Computed values

compound & symmetry & case & theory & remark & result \\
\hline
amorphous TiSi2O6 & - & one triplet O2 molecule, at one cell's bottleneck, in a ring of 3 Ti, 4 Si and 7 O atoms, centred 2.33 Å from the nearest atom of the undisturbed glass, closest contact O to O 2.46 Å & PBE0-D3(BJ) on r²SCAN+rVV10 geometries & not checked against measurements; a learned potential made the glass; the search can miss sites where the gas takes an electron or reacts & barrier to permeation (highest point of the easiest path through the glass, relative to the free gas) 0.94 eV; barrier to diffusion (highest point of the easiest path through the glass, relative to the lowest site) 0.98 eV \\
the gas-phase reaction Zr(NiPr2)(OMe)3 → ZrH(OMe)3 + iPrN=CMe2 & - & - & transition-state theory on r²SCAN-D4//PBE0-D3(BJ) & not checked against measurements; the saddle lies below the separated products & log10 of the high-pressure rate constant in s⁻¹ (300 °C) -0.9; log10 of the high-pressure rate constant in s⁻¹ (400 °C) 1.2 \\
Ni$_{2}$Al$_{3}$ & P$\bar{3}$m1 & vacancy-mediated calcium diffusion, substitutional on the Ni site, paired with V_Ni & optB86b-vdW on r²SCAN geometries & not checked against measurements; an upper bound; activation energies built on it missed their lab check & migration barrier (within the (001) plane) 3.21 eV; upper bound on the migration barrier (in all three dimensions) 3.47 eV; top of the highest hop in which the guest moves (above the lowest guest-vacancy pair) 2.72 eV \\
diamond-cubic Ge & Fd-3m & B on Ge's site next to interstitial Li, at the measured lattice, charge 0, C3v symmetry, local vibrational mode: the highest of 4, mainly a stretch of Ge-B & r2SCAN & may depend on the cell's size and k-points & harmonic wavenumber 570 cm-1; harmonic wavenumber (⁶Li in place of ⁷Li at the defect's Li) 572 cm-1; harmonic wavenumber (¹⁰B in place of ¹¹B at the defect's B) 595 cm-1 \\
IrAl (CsCl prototype), Σ3 (112)[1$\bar{1}$0] symmetric tilt grain boundary, Ta on Ir site & - & 1 solute atom per 0.88 nm² & PBEsol & not checked against measurements & segregation energy from a substitutional site in bulk IrAl (negative if bound) (most stable site) -1.08 eV \\
gas-phase formation of NbBrF$_{4}$ and BBr$_{2}$F from NbF$_{5}$ and BBr$_{3}$ via ligand exchange & - & - & transition-state theory with Eckart tunneling on PBE0-D3(BJ)//ωB97X-D3(BJ) & not checked against measurements; overstated, as the saddle lies below the reactants & log10 of the rate constant in cm³ molecule⁻¹ s⁻¹ (100 °C, high-pressure limit) -15.6; log10 of the rate constant in cm³ molecule⁻¹ s⁻¹ (200 °C, high-pressure limit) -15.4; log10 of the rate constant in cm³ molecule⁻¹ s⁻¹ (300 °C, high-pressure limit) -15.3; log10 of the rate constant in cm³ molecule⁻¹ s⁻¹ (400 °C, high-pressure limit) -15.1 \\
amorphous Ga-Zn-O with Ga:Zn = 1:5 & - & Zn atom (bonded to 4 O; 3.87 Å from the defect) at an O vacancy holding one H (charge -1; as H on metal; the missing O was bonded to 5 Zn; nearest metals Zn at 2.0 Å, Zn at 2.0 Å, Zn at 2.2 Å, Zn at 2.4 Å and Zn at 2.5 Å) & r2SCAN & such values missed their lab check; a learned potential made the glass; it may ionize in a larger cell; metals trap two of the electrons, and in HSE06 such forms are almost never as stable as charge +1 & quadrupole coupling C_Q of ⁶⁷Zn -11.9 MHz; field-gradient asymmetry η 0.53 \\
GaN(0001), with OH on three in four of the top Ga atoms and H2O on the rest & - & etch step *Ga + *OH + HBr(g) → *Ga-Br + H2O(g) (HBr turning OH into H2O), 1.05 nm² cell & HSE06-D3(BJ)//r²SCAN+rVV10 & not checked against measurements; a higher saddle may lie on the way; other bonds change too; the polar slab has an unscreened field; the saddle covers only a later part of the step; the saddle covers only part of the step; the saddle may be that of another motion; the surface is metastable, as it has a lower form & reverse barrier (from the adsorbed products) 0.10 eV \\